Simulation summary

| crystal | system | theory | remark | solute segregation energy, referenced to a substitutional site in bulk CuAl2 (negative values favour segregation) [eV] |
|---|---|---|---|---|
| P substituting for Al at the (211) twin boundary in θ-CuAl2 | on the most open Al site of the GB, 1 solute/0.74 nm² | r²SCAN | not checked against measurements | 0.16 |